DFT results

Ga3AlAs3P (space group R3m, #160) by DFT-r2SCAN -> calculated VBM–CBM gap 1.29 eV